Simulation summary

Calculations on initially bare Ge(100), with buckled dimers (p(2×2)), after adsorbing 6.3 N per nm² (1.28 nm² cell) with r2SCAN+rVV10 (remark: a rebuilt layer, which a real surface needn't reach) yield a mean Bader charge before the modification (surface Ge bonded to 1 N of the added atoms) of -0.02 e, a mean Bader charge after the modification (surface Ge bonded to 1 N of the added atoms) of 0.53 e, a mean length of the intact back bonds to Ge before the modification (surface Ge bonded to 1 N of the added atoms) of 2.477 Å and a mean length of the intact back bonds to Ge after the modification (surface Ge bonded to 1 N of the added atoms) of 2.480 Å.
With r2SCAN+rVV10, we obtain for HBr/Si(111)-(2×2) (adatoms plus rest atoms) at 2.0 HBr nm⁻², from the clean surface (simulation cell with a 1.53 nm² cross-section parallel to the surface) (remark: a rebuilt layer, which a real surface needn't reach) a mean Bader charge before the modification (surface Si bonded to 1 Br of the added atoms) of 0.13 e, a mean Bader charge after the modification (surface Si bonded to 1 Br of the added atoms) of 0.69 e, a mean length of the intact back bonds to Si before the modification (surface Si bonded to 1 Br of the added atoms) of 2.458 Å and a mean length of the intact back bonds to Si after the modification (surface Si bonded to 1 Br of the added atoms) of 2.474 Å.
Calculations on fluorinated anatase TiO2(001) (4.7 nm⁻² terminal F) after O→F exchange of 3.1 O nm⁻², 2 F per O (simulation cell with a 1.28 nm² cross-section parallel to the surface) with r2SCAN+rVV10 (remark: a rebuilt layer, which a real surface needn't reach) yield a mean Bader charge before the modification (surface Ti bonded to 1 F of the added atoms) of 2.35 e, a mean Bader charge after the modification (surface Ti bonded to 1 F of the added atoms) of 2.38 e, a mean length of the intact back bonds to O before the modification (surface Ti bonded to 1 F of the added atoms) of 1.942 Å and a mean length of the intact back bonds to O after the modification (surface Ti bonded to 1 F of the added atoms) of 1.940 Å.
With r2SCAN+rVV10, we obtain for rearranged bare monoclinic ZrO2(001) after adsorption of 2.8 HCl/nm² (simulation cell with a 1.07 nm² cross-section parallel to the surface) (remark: a rebuilt layer, which a real surface needn't reach) a mean Bader charge before the modification (surface O bonded to 1 H of the added atoms) of -1.25 e, a mean Bader charge after the modification (surface O bonded to 1 H of the added atoms) of -1.31 e, a mean length of the intact back bonds to Zr before the modification (surface O bonded to 1 H of the added atoms) of 1.987 Å and a mean length of the intact back bonds to Zr after the modification (surface O bonded to 1 H of the added atoms) of 2.160 Å.
Calculations on AlN(0001), with OH on three in four of the top Al atoms and H2O on the rest, after adsorbing 1.0 HF per nm² (1.00 nm² cell) with r2SCAN+rVV10 (remark: a rebuilt layer, which a real surface needn't reach; the polar slab has an unscreened field; the starting surface has a lower form) yield a mean Bader charge before the modification (surface N bonded to 1 H of the added atoms) of -2.49 e, a mean Bader charge after the modification (surface N bonded to 1 H of the added atoms) of -2.00 e, a mean length of the intact back bonds to Al before the modification (surface N bonded to 1 H of the added atoms) of 1.890 Å and a mean length of the intact back bonds to Al after the modification (surface N bonded to 1 H of the added atoms) of 1.901 Å.
Calculations on initially bare Rh(100), after adsorbing 13.9 F per nm² (1.15 nm² cell) with r2SCAN+rVV10 (remark: its electronic state is in doubt) yield a mean Bader charge before the modification (surface Rh bonded to 2 F of the added atoms) of -0.04 e, a mean Bader charge after the modification (surface Rh bonded to 2 F of the added atoms) of 0.54 e, a mean length of the intact back bonds to Rh before the modification (surface Rh bonded to 2 F of the added atoms) of 2.650 Å and a mean length of the intact back bonds to Rh after the modification (surface Rh bonded to 2 F of the added atoms) of 2.671 Å.
Calculations on GaN(10-10) with one NH2 on each top Ga and one H on each top N, after adsorption of 6.1 HCl per nm² (simulation cell with a 0.99 nm² cross-section parallel to the surface) with r2SCAN+rVV10 yield a mean Bader charge before the modification (lifted surface N bonded to 1 H of the added atoms) of -1.31 e and a mean Bader charge after the modification (lifted surface N bonded to 1 H of the added atoms) of -1.14 e.
With r2SCAN+rVV10, we obtain for initially bare 4H-SiC(11-20) slab + 18.6 Cl nm⁻² (simulation cell with a 1.07 nm² cross-section parallel to the surface) (remark: a rebuilt layer, which a real surface needn't reach) a mean Bader charge before the modification (lifted surface C bonded to 1 Cl of the added atoms) of -2.78 e, a mean Bader charge after the modification (lifted surface C bonded to 1 Cl of the added atoms) of -0.55 e, a mean length of the intact back bonds to Si before the modification (lifted surface C bonded to 1 Cl of the added atoms) of 1.764 Å and a mean length of the intact back bonds to Si after the modification (lifted surface C bonded to 1 Cl of the added atoms) of 1.879 Å.